Computed values

* orthorhombic PbGe7 (Pmm2): GGA-PBEsol bulk modulus B 58 GPa
* cubic strontium zirconate (Pm-3m): GGA-PBEsol calculated energy band gap 3.31 eV